Relaxed structures from a DFT study of Ta at the coincidence interface of Mo(110) with Ti(0001)

They can include metastable forms and reference structures, such as a clean host or a free molecule. Learned potentials proposed many of the starting structures, and made any amorphous part.

A periodic cell (Mo89TaTi56), relaxed in r2SCAN with the first 29 atoms held:
146
Lattice="0 7.7175 0 -13.6428 0 0 -0.4604 0.2847 22.5876" pbc="T T T"
Ti -8.291 3.054 19.287
Ti -9.329 5.986 19.28
Ti -10.351 1.197 19.369
Ti -13.25 1.734 19.386
Ti -2.464 1.994 19.376
Ti -5.329 2.305 19.384
Ti -11.328 4.028 19.397
Ti -0.557 4.403 19.378
Ti -3.414 4.654 19.372
Ti -6.286 5.035 19.383
Ti -12.299 6.763 19.404
Ti -1.513 7.059 19.379
Ti -4.371 7.33 19.373
Ti -7.268 7.846 19.357
Mo -0.627 0.633 21.62
Mo -8.83 0.688 21.631
Mo -3.367 0.73 21.611
Mo -9.736 3.237 21.642
Mo -1.538 3.235 21.611
Mo -4.283 3.332 21.618
Mo -13.357 5.752 21.632
Mo -2.453 5.841 21.608
Mo -7.922 5.859 21.638
Mo -5.194 5.923 21.632
Mo -11.559 0.61 21.684
Mo -6.092 0.772 21.662
Mo -12.452 3.169 21.651
Mo -7.003 3.317 21.664
Mo -10.648 5.784 21.671
Mo -12.912 1.677 1.25
Mo -1.997 1.695 1.232
Mo -2.907 4.275 1.232
Mo -0.177 4.252 1.239
Mo -1.088 6.831 1.236
Mo -3.817 6.852 1.238
Mo -10.166 1.667 1.282
Mo -7.457 1.71 1.295
Mo -4.725 1.711 1.25
Mo -11.082 4.238 1.268
Mo -8.36 4.267 1.302
Mo -5.64 4.29 1.257
Mo -11.999 6.817 1.26
Mo -9.261 6.822 1.299
Mo -6.55 6.863 1.275
Mo -11.097 0.404 3.485
Mo -8.354 0.408 3.489
Mo -5.621 0.41 3.487
Mo -2.902 0.413 3.478
Mo -0.181 0.4 3.473
Mo -12.003 2.971 3.476
Mo -9.272 2.983 3.492
Mo -6.528 2.981 3.49
Mo -3.811 2.99 3.476
Mo -1.092 2.978 3.47
Mo -12.916 5.542 3.477
Mo -10.186 5.554 3.491
Mo -7.44 5.552 3.49
Mo -4.714 5.56 3.481
Mo -1.999 5.556 3.472
Mo -12.916 1.695 5.708
Mo -10.178 1.692 5.704
Mo -7.443 1.701 5.715
Mo -4.717 1.698 5.721
Mo -2.002 1.682 5.704
Mo -11.095 4.273 5.706
Mo -8.351 4.266 5.709
Mo -5.627 4.28 5.719
Mo -2.903 4.268 5.721
Mo -0.176 4.274 5.698
Mo -12.005 6.844 5.704
Mo -9.265 6.839 5.707
Mo -6.535 6.847 5.721
Mo -3.81 6.841 5.72
Mo -1.089 6.834 5.714
Mo -13.802 0.373 7.946
Mo -11.079 0.396 7.904
Mo -8.371 0.44 7.92
Mo -5.63 0.42 7.949
Mo -11.966 2.962 7.919
Mo -9.281 3.002 7.904
Mo -6.536 3.003 7.939
Mo -12.898 5.536 7.94
Mo -10.178 5.563 7.898
Mo -7.458 5.58 7.933
Mo -2.902 0.402 7.969
Mo -3.833 2.988 7.964
Ta -1.081 2.968 7.958
Mo -4.724 5.568 7.963
Mo -2 5.563 7.966
Mo -12.917 1.629 10.127
Mo -7.441 1.779 10.107
Mo -8.349 4.323 10.115
Mo -11.993 6.805 10.134
Mo -9.262 6.874 10.144
Mo -6.55 6.931 10.141
Mo -1.997 1.643 10.196
Mo -10.167 1.708 10.164
Mo -4.733 1.746 10.174
Mo -13.798 4.193 10.174
Mo -11.077 4.26 10.159
Mo -5.646 4.348 10.164
Mo -2.904 4.256 10.185
Mo -1.075 6.771 10.175
Mo -3.825 6.86 10.181
Ti -2.893 0.383 12.42
Ti -5.752 0.645 12.412
Ti -8.648 1.154 12.42
Ti -11.717 2.198 12.444
Ti -0.979 2.75 12.432
Ti -3.845 3.037 12.425
Ti -6.703 3.331 12.395
Ti -12.704 5.032 12.418
Ti -1.944 5.435 12.428
Ti -4.801 5.692 12.419
Ti -7.672 6.056 12.397
Ti -13.661 7.765 12.416
Ti -9.662 4.065 12.506
Ti -10.689 6.985 12.516
Ti -7.331 0.24 14.705
Ti -10.336 1.068 14.732
Ti -2.478 2.008 14.742
Ti -5.373 2.444 14.718
Ti -8.284 3.052 14.723
Ti -11.358 3.834 14.737
Ti -0.555 4.313 14.744
Ti -3.443 4.71 14.746
Ti -6.361 5.187 14.704
Ti -9.301 5.929 14.744
Ti -1.514 7.029 14.738
Ti -4.405 7.427 14.735
Ti -13.246 1.584 14.752
Ti -12.318 6.574 14.752
Ti -5.755 0.778 17.046
Ti -6.681 3.504 17.046
Ti -2.88 0.36 17.055
Ti -8.652 1.279 17.067
Ti -11.671 2.112 17.088
Ti -0.951 2.657 17.063
Ti -3.844 3.058 17.061
Ti -9.687 4.123 17.053
Ti -12.633 4.89 17.093
Ti -1.913 5.378 17.054
Ti -4.802 5.772 17.054
Ti -7.636 6.238 17.058
Ti -10.71 7.01 17.07
Ti -13.626 7.638 17.082

A periodic cell (Mo89TaTi56), relaxed in r2SCAN with the first 29 atoms held:
146
Lattice="0 7.7175 0 -13.6428 0 0 -0.4604 0.2847 22.5876" pbc="T T T"
Ti -8.291 3.054 19.287
Ti -9.329 5.986 19.28
Ti -10.351 1.197 19.369
Ti -13.25 1.734 19.386
Ti -2.464 1.994 19.376
Ti -5.329 2.305 19.384
Ti -11.328 4.028 19.397
Ti -0.557 4.403 19.378
Ti -3.414 4.654 19.372
Ti -6.286 5.035 19.383
Ti -12.299 6.763 19.404
Ti -1.513 7.059 19.379
Ti -4.371 7.33 19.373
Ti -7.268 7.846 19.357
Mo -0.627 0.633 21.62
Mo -8.83 0.688 21.631
Mo -3.367 0.73 21.611
Mo -9.736 3.237 21.642
Mo -1.538 3.235 21.611
Mo -4.283 3.332 21.618
Mo -13.357 5.752 21.632
Mo -2.453 5.841 21.608
Mo -7.922 5.859 21.638
Mo -5.194 5.923 21.632
Mo -11.559 0.61 21.684
Mo -6.092 0.772 21.662
Mo -12.452 3.169 21.651
Mo -7.003 3.317 21.664
Mo -10.648 5.784 21.671
Mo -12.911 1.678 1.249
Mo -4.727 1.711 1.248
Mo -1.997 1.695 1.233
Mo -2.907 4.275 1.232
Mo -0.177 4.252 1.238
Mo -1.088 6.831 1.234
Mo -3.816 6.852 1.24
Mo -10.167 1.668 1.282
Mo -7.457 1.711 1.295
Mo -11.081 4.238 1.267
Mo -8.36 4.268 1.302
Mo -5.638 4.29 1.259
Mo -12 6.817 1.262
Mo -9.261 6.823 1.299
Mo -6.551 6.863 1.274
Mo -11.096 0.405 3.486
Mo -8.357 0.41 3.489
Mo -5.62 0.412 3.486
Mo -2.905 0.415 3.474
Mo -0.184 0.402 3.476
Mo -12.005 2.972 3.478
Mo -9.271 2.984 3.491
Mo -6.529 2.982 3.49
Mo -3.808 2.99 3.48
Mo -1.089 2.977 3.472
Mo -12.913 5.542 3.473
Mo -10.187 5.555 3.491
Mo -7.44 5.553 3.49
Mo -4.717 5.562 3.479
Mo -1.997 5.555 3.47
Mo -12.914 1.699 5.706
Mo -10.181 1.697 5.708
Mo -7.443 1.699 5.714
Mo -4.718 1.701 5.72
Mo -1.995 1.693 5.716
Mo -11.095 4.269 5.704
Mo -8.353 4.27 5.709
Mo -5.627 4.276 5.721
Mo -2.907 4.259 5.706
Mo -0.18 4.265 5.713
Mo -12.008 6.846 5.705
Mo -9.265 6.838 5.708
Mo -3.809 6.844 5.721
Mo -1.083 6.845 5.702
Mo -6.537 6.852 5.717
Mo -11.081 0.404 7.901
Mo -8.374 0.436 7.92
Mo -0.168 0.399 7.948
Mo -11.985 2.961 7.921
Mo -9.279 3.006 7.904
Mo -6.542 2.999 7.938
Mo -12.876 5.534 7.937
Mo -10.183 5.56 7.898
Mo -7.454 5.583 7.933
Mo -5.632 0.428 7.953
Mo -2.91 0.426 7.968
Mo -3.811 2.985 7.967
Mo -1.07 2.953 7.955
Ta -1.989 5.547 7.967
Mo -4.744 5.569 7.96
Mo -12.907 1.631 10.124
Mo -7.444 1.779 10.11
Mo -8.35 4.327 10.114
Mo -11.995 6.805 10.133
Mo -9.262 6.872 10.142
Mo -6.553 6.936 10.146
Mo -10.171 1.711 10.159
Mo -4.736 1.747 10.173
Mo -1.991 1.655 10.182
Mo -13.812 4.191 10.156
Mo -11.078 4.261 10.162
Mo -5.646 4.347 10.162
Mo -2.91 4.25 10.2
Mo -1.065 6.782 10.191
Mo -3.818 6.862 10.184
Ti -2.894 0.384 12.426
Ti -5.751 0.646 12.412
Ti -8.647 1.15 12.418
Ti -11.716 2.199 12.447
Ti -0.976 2.748 12.427
Ti -3.842 3.039 12.418
Ti -6.7 3.331 12.394
Ti -12.699 5.026 12.42
Ti -1.937 5.434 12.434
Ti -4.802 5.696 12.426
Ti -7.672 6.056 12.398
Ti -13.664 7.77 12.411
Ti -9.656 4.059 12.504
Ti -10.692 6.984 12.515
Ti -7.329 0.24 14.706
Ti -10.334 1.066 14.732
Ti -13.246 1.583 14.75
Ti -2.475 2.011 14.742
Ti -5.369 2.444 14.717
Ti -8.283 3.049 14.721
Ti -11.354 3.835 14.737
Ti -0.554 4.31 14.746
Ti -3.444 4.709 14.745
Ti -6.363 5.186 14.705
Ti -9.3 5.928 14.743
Ti -1.512 7.029 14.737
Ti -4.405 7.428 14.738
Ti -12.32 6.574 14.75
Ti -5.755 0.779 17.047
Ti -6.681 3.503 17.045
Ti -2.879 0.361 17.056
Ti -8.653 1.279 17.067
Ti -11.671 2.112 17.088
Ti -0.95 2.656 17.063
Ti -3.843 3.058 17.06
Ti -9.685 4.123 17.053
Ti -12.633 4.891 17.093
Ti -1.913 5.377 17.054
Ti -4.801 5.771 17.055
Ti -7.636 6.238 17.058
Ti -10.71 7.008 17.07
Ti -13.624 7.638 17.081

A periodic cell (Mo89TaTi56), relaxed in r2SCAN with the first 29 atoms held:
146
Lattice="0 7.7175 0 -13.6428 0 0 -0.4604 0.2847 22.5876" pbc="T T T"
Ti -8.291 3.054 19.287
Ti -9.329 5.986 19.28
Ti -10.351 1.197 19.369
Ti -13.25 1.734 19.386
Ti -2.464 1.994 19.376
Ti -5.329 2.305 19.384
Ti -11.328 4.028 19.397
Ti -0.557 4.403 19.378
Ti -3.414 4.654 19.372
Ti -6.286 5.035 19.383
Ti -12.299 6.763 19.404
Ti -1.513 7.059 19.379
Ti -4.371 7.33 19.373
Ti -7.268 7.846 19.357
Mo -0.627 0.633 21.62
Mo -8.83 0.688 21.631
Mo -3.367 0.73 21.611
Mo -9.736 3.237 21.642
Mo -1.538 3.235 21.611
Mo -4.283 3.332 21.618
Mo -13.357 5.752 21.632
Mo -2.453 5.841 21.608
Mo -7.922 5.859 21.638
Mo -5.194 5.923 21.632
Mo -11.559 0.61 21.684
Mo -6.092 0.772 21.662
Mo -12.452 3.169 21.651
Mo -7.003 3.317 21.664
Mo -10.648 5.784 21.671
Mo -4.726 1.71 1.249
Mo -1.997 1.694 1.231
Mo -2.908 4.274 1.231
Mo -0.178 4.251 1.24
Mo -1.088 6.83 1.234
Mo -3.815 6.851 1.24
Mo -12.912 1.676 1.25
Mo -10.167 1.666 1.284
Mo -7.456 1.709 1.295
Mo -11.08 4.237 1.267
Mo -8.36 4.266 1.302
Mo -5.639 4.289 1.257
Mo -11.999 6.815 1.261
Mo -9.26 6.821 1.298
Mo -6.55 6.861 1.275
Mo -11.095 0.401 3.483
Mo -8.355 0.407 3.49
Mo -5.62 0.408 3.486
Mo -2.904 0.413 3.474
Mo -0.183 0.4 3.47
Mo -12.006 2.971 3.48
Mo -9.271 2.981 3.491
Mo -6.528 2.979 3.489
Mo -3.808 2.988 3.478
Mo -1.093 2.979 3.472
Mo -12.913 5.54 3.474
Mo -7.438 5.55 3.489
Mo -10.186 5.551 3.49
Mo -4.714 5.558 3.482
Mo -1.996 5.553 3.476
Mo -12.912 1.703 5.694
Mo -10.178 1.695 5.705
Mo -7.441 1.696 5.714
Mo -4.716 1.702 5.719
Mo -1.997 1.69 5.719
Mo -11.092 4.269 5.704
Mo -8.351 4.266 5.708
Mo -5.624 4.274 5.723
Mo -2.904 4.263 5.72
Mo -0.182 4.262 5.711
Mo -12.007 6.838 5.706
Mo -9.262 6.833 5.702
Mo -6.534 6.848 5.721
Mo -3.808 6.837 5.721
Mo -1.096 6.823 5.702
Mo -11.06 0.394 7.902
Mo -8.374 0.434 7.919
Mo -5.623 0.422 7.949
Ta -0.169 0.386 7.949
Mo -11.987 2.961 7.922
Mo -9.275 3.003 7.903
Mo -6.539 2.998 7.938
Mo -12.887 5.508 7.937
Mo -10.176 5.554 7.9
Mo -7.454 5.582 7.932
Mo -2.924 0.405 7.966
Mo -3.813 2.987 7.967
Mo -1.089 2.983 7.959
Mo -1.991 5.537 7.967
Mo -4.721 5.559 7.96
Mo -12.898 1.63 10.149
Mo -7.439 1.774 10.107
Mo -8.348 4.321 10.117
Mo -12.004 6.799 10.134
Mo -9.256 6.868 10.149
Mo -6.548 6.931 10.139
Mo -1.991 1.648 10.182
Mo -10.165 1.704 10.162
Mo -4.733 1.747 10.174
Mo -13.809 4.181 10.157
Mo -11.074 4.259 10.161
Mo -5.643 4.343 10.158
Mo -2.91 4.253 10.183
Mo -1.08 6.758 10.187
Mo -3.821 6.858 10.181
Ti -2.895 0.381 12.428
Ti -5.754 0.645 12.412
Ti -8.651 1.164 12.423
Ti -11.717 2.212 12.448
Ti -0.986 2.751 12.429
Ti -3.844 3.034 12.418
Ti -6.702 3.332 12.393
Ti -12.701 5.028 12.42
Ti -1.942 5.435 12.421
Ti -4.801 5.692 12.419
Ti -7.673 6.061 12.399
Ti -13.664 7.768 12.423
Ti -9.663 4.076 12.509
Ti -10.697 6.999 12.507
Ti -7.33 0.245 14.706
Ti -10.34 1.069 14.733
Ti -2.477 2.009 14.745
Ti -5.372 2.445 14.715
Ti -8.286 3.057 14.721
Ti -11.358 3.837 14.741
Ti -0.557 4.315 14.743
Ti -3.442 4.71 14.74
Ti -6.364 5.188 14.703
Ti -9.307 5.939 14.742
Ti -1.517 7.027 14.738
Ti -4.409 7.428 14.736
Ti -13.248 1.588 14.75
Ti -12.317 6.576 14.753
Ti -5.754 0.78 17.048
Ti -6.682 3.504 17.046
Ti -2.882 0.36 17.057
Ti -8.654 1.28 17.067
Ti -11.671 2.113 17.089
Ti -0.95 2.659 17.063
Ti -3.845 3.06 17.06
Ti -9.687 4.127 17.054
Ti -12.637 4.892 17.093
Ti -1.914 5.377 17.054
Ti -4.802 5.772 17.053
Ti -7.636 6.239 17.057
Ti -10.711 7.011 17.072
Ti -13.627 7.64 17.082

A periodic cell (Mo89TaTi56), relaxed in r2SCAN with the first 29 atoms held:
146
Lattice="0 7.7175 0 -13.6428 0 0 -0.4604 0.2847 22.5876" pbc="T T T"
Ti -8.291 3.054 19.287
Ti -9.329 5.986 19.28
Ti -10.351 1.197 19.369
Ti -13.25 1.734 19.386
Ti -2.464 1.994 19.376
Ti -5.329 2.305 19.384
Ti -11.328 4.028 19.397
Ti -0.557 4.403 19.378
Ti -3.414 4.654 19.372
Ti -6.286 5.035 19.383
Ti -12.299 6.763 19.404
Ti -1.513 7.059 19.379
Ti -4.371 7.33 19.373
Ti -7.268 7.846 19.357
Mo -0.627 0.633 21.62
Mo -8.83 0.688 21.631
Mo -3.367 0.73 21.611
Mo -9.736 3.237 21.642
Mo -1.538 3.235 21.611
Mo -4.283 3.332 21.618
Mo -13.357 5.752 21.632
Mo -2.453 5.841 21.608
Mo -7.922 5.859 21.638
Mo -5.194 5.923 21.632
Mo -11.559 0.61 21.684
Mo -6.092 0.772 21.662
Mo -12.452 3.169 21.651
Mo -7.003 3.317 21.664
Mo -10.648 5.784 21.671
Mo -4.726 1.712 1.25
Mo -1.997 1.695 1.232
Mo -2.907 4.275 1.234
Mo -0.177 4.252 1.237
Mo -1.087 6.831 1.234
Mo -3.816 6.852 1.24
Mo -12.913 1.677 1.251
Mo -10.167 1.668 1.282
Mo -7.458 1.71 1.294
Mo -11.082 4.238 1.267
Mo -8.36 4.268 1.302
Mo -5.64 4.29 1.257
Mo -11.999 6.817 1.261
Mo -9.261 6.823 1.299
Mo -6.549 6.863 1.276
Mo -11.097 0.405 3.486
Mo -8.356 0.41 3.49
Mo -5.622 0.412 3.484
Mo -2.903 0.413 3.472
Mo -0.181 0.4 3.472
Mo -12.005 2.973 3.479
Mo -9.273 2.985 3.491
Mo -6.528 2.982 3.489
Mo -3.811 2.99 3.477
Mo -1.092 2.978 3.475
Mo -12.915 5.543 3.474
Mo -10.186 5.555 3.49
Mo -7.441 5.553 3.491
Mo -4.714 5.56 3.483
Mo -1.995 5.553 3.472
Mo -12.916 1.7 5.707
Mo -10.181 1.694 5.709
Mo -7.446 1.702 5.71
Mo -4.717 1.703 5.721
Mo -1.989 1.702 5.704
Mo -11.098 4.272 5.708
Mo -8.353 4.267 5.708
Mo -5.629 4.277 5.72
Mo -2.901 4.269 5.718
Mo -0.178 4.268 5.711
Mo -12.008 6.841 5.704
Mo -9.267 6.84 5.707
Mo -6.537 6.847 5.718
Mo -3.812 6.834 5.707
Mo -1.086 6.835 5.716
Mo -13.789 0.395 7.946
Mo -11.086 0.398 7.902
Mo -8.37 0.438 7.92
Mo -5.652 0.426 7.949
Mo -11.986 2.968 7.919
Mo -9.281 3 7.903
Mo -6.544 3.005 7.942
Mo -12.895 5.532 7.94
Mo -10.18 5.562 7.897
Mo -7.46 5.578 7.932
Ta -2.899 0.409 7.968
Mo -3.82 3.007 7.966
Mo -1.08 2.976 7.957
Mo -1.978 5.53 7.964
Mo -4.721 5.564 7.963
Mo -12.908 1.629 10.124
Mo -7.445 1.781 10.114
Mo -8.352 4.324 10.116
Mo -11.996 6.803 10.135
Mo -9.264 6.875 10.142
Mo -6.552 6.933 10.145
Mo -10.171 1.707 10.157
Mo -4.728 1.748 10.176
Mo -1.981 1.665 10.198
Mo -13.802 4.191 10.153
Mo -11.08 4.262 10.156
Mo -5.648 4.346 10.162
Mo -2.903 4.261 10.186
Mo -1.077 6.777 10.175
Mo -3.825 6.855 10.199
Ti -2.888 0.382 12.431
Ti -5.753 0.65 12.418
Ti -8.649 1.155 12.42
Ti -11.717 2.2 12.444
Ti -0.978 2.754 12.419
Ti -3.843 3.04 12.424
Ti -6.7 3.333 12.395
Ti -12.703 5.031 12.418
Ti -1.933 5.432 12.428
Ti -4.8 5.697 12.418
Ti -7.67 6.058 12.397
Ti -13.658 7.767 12.417
Ti -9.657 4.061 12.504
Ti -10.687 6.983 12.515
Ti -7.332 0.242 14.707
Ti -10.335 1.068 14.731
Ti -13.247 1.585 14.749
Ti -2.472 2.012 14.741
Ti -5.369 2.445 14.72
Ti -8.282 3.051 14.722
Ti -11.355 3.835 14.735
Ti -0.554 4.31 14.743
Ti -3.442 4.713 14.744
Ti -6.36 5.188 14.703
Ti -9.299 5.928 14.743
Ti -1.511 7.026 14.74
Ti -4.407 7.428 14.737
Ti -12.317 6.574 14.751
Ti -5.755 0.779 17.048
Ti -6.681 3.504 17.046
Ti -2.88 0.361 17.056
Ti -8.652 1.28 17.068
Ti -11.671 2.112 17.088
Ti -0.949 2.656 17.062
Ti -3.842 3.06 17.06
Ti -9.686 4.123 17.053
Ti -12.633 4.891 17.092
Ti -1.912 5.377 17.054
Ti -4.801 5.771 17.054
Ti -7.635 6.238 17.058
Ti -10.709 7.009 17.07
Ti -13.624 7.639 17.082

A periodic cell (Mo89TaTi56), relaxed in r2SCAN with the first 29 atoms held:
146
Lattice="0 7.7175 0 -13.6428 0 0 -0.4604 0.2847 22.5876" pbc="T T T"
Ti -8.291 3.054 19.287
Ti -9.329 5.986 19.28
Ti -10.351 1.197 19.369
Ti -13.25 1.734 19.386
Ti -2.464 1.994 19.376
Ti -5.329 2.305 19.384
Ti -11.328 4.028 19.397
Ti -0.557 4.403 19.378
Ti -3.414 4.654 19.372
Ti -6.286 5.035 19.383
Ti -12.299 6.763 19.404
Ti -1.513 7.059 19.379
Ti -4.371 7.33 19.373
Ti -7.268 7.846 19.357
Mo -0.627 0.633 21.62
Mo -8.83 0.688 21.631
Mo -3.367 0.73 21.611
Mo -9.736 3.237 21.642
Mo -1.538 3.235 21.611
Mo -4.283 3.332 21.618
Mo -13.357 5.752 21.632
Mo -2.453 5.841 21.608
Mo -7.922 5.859 21.638
Mo -5.194 5.923 21.632
Mo -11.559 0.61 21.684
Mo -6.092 0.772 21.662
Mo -12.452 3.169 21.651
Mo -7.003 3.317 21.664
Mo -10.648 5.784 21.671
Mo -12.913 1.676 1.25
Mo -1.996 1.694 1.23
Mo -2.906 4.274 1.232
Mo -0.177 4.251 1.238
Mo -1.089 6.83 1.234
Mo -3.815 6.851 1.24
Mo -10.168 1.667 1.282
Mo -7.458 1.709 1.294
Mo -4.726 1.71 1.252
Mo -11.082 4.237 1.267
Mo -8.36 4.267 1.303
Mo -5.639 4.289 1.258
Mo -12 6.816 1.261
Mo -9.263 6.821 1.298
Mo -6.551 6.862 1.275
Mo -11.099 0.404 3.485
Mo -8.357 0.409 3.489
Mo -5.623 0.41 3.485
Mo -2.903 0.41 3.478
Mo -0.183 0.4 3.475
Mo -12.005 2.971 3.478
Mo -9.274 2.983 3.492
Mo -6.528 2.98 3.491
Mo -3.806 2.985 3.476
Mo -1.092 2.976 3.474
Mo -12.916 5.541 3.475
Mo -10.188 5.554 3.491
Mo -7.443 5.552 3.488
Mo -4.715 5.557 3.478
Mo -1.995 5.551 3.472
Mo -12.919 1.695 5.71
Mo -10.184 1.691 5.708
Mo -7.449 1.695 5.71
Mo -4.714 1.7 5.719
Mo -1.99 1.692 5.718
Mo -11.1 4.269 5.709
Mo -8.356 4.262 5.705
Mo -5.631 4.265 5.706
Mo -2.898 4.266 5.72
Mo -0.18 4.26 5.711
Mo -12.011 6.839 5.709
Mo -9.271 6.838 5.703
Mo -6.538 6.848 5.718
Mo -1.086 6.835 5.716
Mo -3.8 6.851 5.707
Mo -11.085 0.391 7.903
Mo -8.378 0.435 7.922
Mo -5.639 0.442 7.95
Mo -0.168 0.396 7.946
Mo -11.989 2.961 7.92
Mo -9.283 2.993 7.902
Mo -6.542 2.996 7.94
Mo -12.903 5.53 7.939
Mo -10.179 5.554 7.897
Mo -7.481 5.579 7.932
Mo -2.898 0.411 7.969
Mo -3.798 2.97 7.965
Mo -1.077 2.967 7.959
Mo -1.965 5.545 7.964
Ta -4.719 5.567 7.963
Mo -12.91 1.624 10.122
Mo -7.447 1.772 10.112
Mo -8.354 4.317 10.12
Mo -11.999 6.795 10.127
Mo -6.545 6.929 10.145
Mo -10.173 1.699 10.159
Mo -4.729 1.749 10.175
Mo -1.983 1.658 10.18
Mo -13.804 4.183 10.156
Mo -11.083 4.254 10.152
Mo -5.651 4.338 10.18
Mo -2.903 4.263 10.187
Mo -1.07 6.774 10.173
Mo -9.267 6.865 10.152
Mo -3.809 6.874 10.198
Ti -2.889 0.384 12.42
Ti -5.752 0.654 12.417
Ti -8.651 1.167 12.421
Ti -11.719 2.216 12.444
Ti -0.979 2.758 12.421
Ti -3.835 3.036 12.423
Ti -6.701 3.339 12.396
Ti -12.701 5.04 12.417
Ti -1.933 5.435 12.43
Ti -4.797 5.696 12.429
Ti -7.674 6.07 12.402
Ti -13.663 7.777 12.409
Ti -9.66 4.079 12.505
Ti -10.694 7.003 12.516
Ti -7.331 0.25 14.708
Ti -10.336 1.076 14.732
Ti -13.244 1.588 14.748
Ti -2.473 2.011 14.741
Ti -5.37 2.452 14.72
Ti -8.285 3.059 14.723
Ti -11.355 3.842 14.737
Ti -0.552 4.313 14.742
Ti -3.44 4.713 14.746
Ti -6.363 5.195 14.707
Ti -9.302 5.937 14.744
Ti -12.321 6.579 14.749
Ti -1.512 7.03 14.737
Ti -4.404 7.434 14.736
Ti -5.753 0.781 17.047
Ti -6.681 3.506 17.045
Ti -2.879 0.362 17.055
Ti -8.653 1.284 17.067
Ti -11.671 2.116 17.088
Ti -0.949 2.659 17.061
Ti -3.842 3.061 17.06
Ti -9.685 4.128 17.053
Ti -12.633 4.895 17.093
Ti -1.911 5.38 17.054
Ti -4.8 5.773 17.055
Ti -7.636 6.242 17.058
Ti -10.71 7.014 17.07
Ti -13.625 7.641 17.081

A periodic cell (Mo89TaTi56), relaxed in r2SCAN with the first 29 atoms held:
146
Lattice="0 7.7175 0 -13.6428 0 0 -0.4604 0.2847 22.5876" pbc="T T T"
Ti -8.291 3.054 19.287
Ti -9.329 5.986 19.28
Ti -10.351 1.197 19.369
Ti -13.25 1.734 19.386
Ti -2.464 1.994 19.376
Ti -5.329 2.305 19.384
Ti -11.328 4.028 19.397
Ti -0.557 4.403 19.378
Ti -3.414 4.654 19.372
Ti -6.286 5.035 19.383
Ti -12.299 6.763 19.404
Ti -1.513 7.059 19.379
Ti -4.371 7.33 19.373
Ti -7.268 7.846 19.357
Mo -0.627 0.633 21.62
Mo -8.83 0.688 21.631
Mo -3.367 0.73 21.611
Mo -9.736 3.237 21.642
Mo -1.538 3.235 21.611
Mo -4.283 3.332 21.618
Mo -13.357 5.752 21.632
Mo -2.453 5.841 21.608
Mo -7.922 5.859 21.638
Mo -5.194 5.923 21.632
Mo -11.559 0.61 21.684
Mo -6.092 0.772 21.662
Mo -12.452 3.169 21.651
Mo -7.003 3.317 21.664
Mo -10.648 5.784 21.671
Mo -12.913 1.677 1.25
Mo -4.726 1.71 1.25
Mo -1.998 1.694 1.232
Mo -2.906 4.275 1.231
Mo -0.178 4.251 1.238
Mo -1.087 6.831 1.233
Mo -3.815 6.851 1.24
Mo -10.169 1.667 1.282
Mo -7.458 1.71 1.295
Mo -11.082 4.238 1.267
Mo -8.362 4.266 1.302
Mo -5.639 4.289 1.26
Mo -12.001 6.816 1.261
Mo -9.261 6.822 1.3
Mo -6.55 6.862 1.276
Mo -11.098 0.405 3.486
Mo -8.359 0.41 3.488
Mo -5.621 0.408 3.483
Mo -2.9 0.41 3.474
Mo -0.184 0.4 3.474
Mo -12.008 2.972 3.478
Mo -9.274 2.984 3.491
Mo -6.531 2.981 3.488
Mo -3.809 2.986 3.48
Mo -1.091 2.977 3.475
Mo -12.915 5.542 3.474
Mo -10.189 5.554 3.491
Mo -7.44 5.552 3.492
Mo -4.712 5.556 3.48
Mo -1.997 5.551 3.474
Mo -12.919 1.693 5.711
Mo -10.187 1.696 5.704
Mo -7.446 1.699 5.712
Mo -4.707 1.711 5.706
Mo -1.992 1.694 5.719
Mo -11.1 4.267 5.708
Mo -8.359 4.264 5.705
Mo -5.625 4.277 5.719
Mo -2.897 4.269 5.72
Mo -0.183 4.264 5.715
Mo -12.013 6.842 5.709
Mo -9.271 6.833 5.705
Mo -6.542 6.837 5.704
Mo -3.804 6.841 5.721
Mo -1.087 6.831 5.714
Mo -11.082 0.394 7.902
Mo -8.396 0.434 7.92
Mo -0.175 0.392 7.947
Mo -11.992 2.957 7.92
Mo -9.285 3 7.905
Mo -6.551 3.021 7.938
Mo -12.9 5.533 7.938
Mo -10.185 5.55 7.897
Mo -7.46 5.576 7.934
Ta -5.629 0.426 7.952
Mo -2.875 0.407 7.966
Mo -3.807 2.993 7.967
Mo -1.079 2.975 7.955
Mo -4.709 5.55 7.963
Mo -1.986 5.545 7.967
Mo -12.913 1.623 10.12
Mo -7.438 1.773 10.114
Mo -8.357 4.317 10.121
Mo -12 6.799 10.127
Mo -9.269 6.865 10.148
Mo -10.178 1.702 10.164
Mo -1.986 1.658 10.181
Mo -4.722 1.759 10.189
Mo -13.807 4.187 10.151
Mo -11.083 4.252 10.155
Mo -5.642 4.348 10.165
Mo -2.896 4.264 10.184
Mo -1.07 6.771 10.174
Mo -6.559 6.924 10.165
Mo -3.817 6.868 10.184
Ti -2.884 0.381 12.427
Ti -5.748 0.649 12.421
Ti -8.65 1.165 12.419
Ti -11.718 2.208 12.446
Ti -0.978 2.756 12.42
Ti -3.837 3.038 12.418
Ti -6.7 3.338 12.399
Ti -12.702 5.036 12.416
Ti -1.937 5.438 12.422
Ti -4.792 5.693 12.425
Ti -7.671 6.061 12.4
Ti -13.659 7.774 12.412
Ti -9.661 4.071 12.506
Ti -10.688 6.992 12.516
Ti -7.333 0.247 14.708
Ti -10.334 1.072 14.733
Ti -13.247 1.586 14.748
Ti -2.472 2.011 14.741
Ti -5.367 2.449 14.719
Ti -8.283 3.056 14.724
Ti -11.355 3.839 14.736
Ti -0.552 4.312 14.742
Ti -3.438 4.711 14.743
Ti -6.358 5.193 14.707
Ti -9.299 5.932 14.746
Ti -1.509 7.027 14.736
Ti -4.403 7.429 14.739
Ti -12.317 6.577 14.75
Ti -5.754 0.78 17.048
Ti -6.681 3.505 17.046
Ti -2.878 0.362 17.056
Ti -8.652 1.281 17.068
Ti -11.67 2.115 17.088
Ti -0.949 2.658 17.063
Ti -3.842 3.06 17.06
Ti -9.685 4.125 17.054
Ti -12.633 4.893 17.093
Ti -1.911 5.378 17.053
Ti -4.799 5.772 17.055
Ti -7.635 6.24 17.058
Ti -10.709 7.011 17.07
Ti -13.624 7.64 17.082
